Simulation summary

* zinc blende GaAs [F4̄3m], vacancy–selenium complex (VGa–SeAs), charge 0, spin 1, about Cs symmetry, nucleus: Ga with 4 As at 2.44 to 2.47 Å, 2.44 Å from the atom with the most spin, mean of 2 alike: r2SCAN on HSE06 geometries (remark: the ground state is unsure) atomic spin population (Voronoi partitioning) 0.011 electrons
* HfZrO4 [Pc], Sc on Hf's site next to Ta on Hf's site, polar orthorhombic phase, Hf and Zr in alternate (001) planes, charge -1, spin 1/2, about C1 symmetry, nucleus: Hf with 7 O at 2.04 to 2.27 Å, 3.79 Å from the atom with the most spin: DFT-HSE06 atomic spin population (Voronoi partitioning) 0.005 electrons, integrated d spin density inside the atomic PAW sphere 0.004 electrons
* Si-I, sulfur–germanium complex (SSi–GeSi), charge +1, spin 1/2, about C3v symmetry, nucleus: Si with 4 Si at 2.35 to 2.36 Å, 3.65 Å from the atom with the most spin, mean of 3 alike: DD-PBE0 on HSE06 geometries atomic spin population (Voronoi partitioning) 0.022 electrons
* wurtzite AlN [P6₃mc], mercury-on-aluminum substitution (HgAl), charge 0, spin 1/2, about C3v symmetry, nucleus: Hg with 4 N at 2.16 to 2.27 Å, part of the defect, 2.27 Å from the atom with the most spin: DD-PBE0 on HSE06 geometries atomic spin population (Voronoi partitioning) 0.098 electrons
* 4H-SiC, platinum-on-silicon substitution (PtSi), 4H polytype, charge +1, spin 1/2, on the hexagonal site of Si, about Cs symmetry, nucleus: Si with 4 C at 1.87 to 1.90 Å, 3.14 Å from the atom with the most spin: r2SCAN on HSE06 geometries atomic spin population (Voronoi partitioning) 0.016 electrons
* monoclinic HfO₂ [P2₁/c], niobium–lanthanum complex (NbHf–LaHf), charge +2, spin 1, about C1 symmetry, nucleus: La with 7 O at 2.31 to 2.43 Å, part of the defect, 4.3 Å from the atom with the most spin: DD-PBE0 on HSE06 geometries atomic spin population (Voronoi partitioning) 0.026 electrons
* sapphire (Al₂O₃), palladium-on-aluminum substitution (PdAl), charge -2, spin 1/2, about C1 symmetry, nucleus: O with 3 Al at 1.80 to 1.92 Å and 1 Pd at 2.30 Å, 2.3 Å from the atom with the most spin: r2SCAN on HSE06 geometries atomic spin population (Voronoi partitioning) 0.068 electrons
* monoclinic ZrO2 [P21/c], Mg on Zr's site next to Ta on Zr's site, charge 0, spin 1/2, about C1 symmetry, nucleus: Mg with 6 O at 2.08 to 2.24 Å, part of the defect, 2.18 Å from the atom with the most spin: r2SCAN on HSE06 geometries (remark: this charge is never the stable one) atomic spin population (Voronoi partitioning) -0.004 electrons
* hexagonal La2O3 [P-3m1], Ge on La's site, charge -2, spin 1/2, about C1 symmetry, nucleus: La with 7 O at 2.33 to 3.15 Å, 3.71 Å from the atom with the most spin: PBEsol on HSE06 geometries (remark: this charge is never the stable one) atomic spin population (Voronoi partitioning) 0.044 electrons
* diamond (C), cadmium on a lattice site (CdC), charge -1, spin 1/2, about C3v symmetry, nucleus: C with 4 C at 1.52 to 1.55 Å, 2.29 Å from the atom with the most spin, mean of 3 alike: r2SCAN on HSE06 geometries atomic spin population (Voronoi partitioning) 0.035 electrons
* Si2N2O [Cmc21], P on Si's site next to P on Si's site, charge -1, spin 1/2, about C1 symmetry, nucleus: Si with 1 O at 1.63 Å and 3 N at 1.70 to 1.74 Å, 3.8 Å from the atom with the most spin: PBEsol on HSE06 geometries (remark: this charge is never the stable one) atomic spin population (Voronoi partitioning) 0.002 electrons